- amorphous HfO2 with 6.7 OH per nm², reaction [C6H6N]* + GaCl3 → Cl* + [C6H6N]GaCl2 at a full inhibitor layer of aniline (bound by aniline + OH* → C6H6N* + H2O; 4.2 per nm²), 1.19 nm² cell: r²SCAN+rVV10 (remark: not checked against measurements; from a constrained structure, not a true saddle; one patch of a glass that a learned potential made; the top may be a constrained point on the way into the layer) apparent activation energy relative to the separated reactants -0.15 eV
- bare TiN(100), reaction SiMe2(nOct)(NMe2) → SiMe2(nOct)* + NMe2* (SiMe2(nOct)(NMe2) = (dimethylamino)dimethyl(octyl)silane), 1.78 nm² cell: RPBE//r²SCAN+rVV10 (remark: r2SCAN+rVV10 missed its lab check on barriers) apparent activation energy relative to the separated reactants 2.92 eV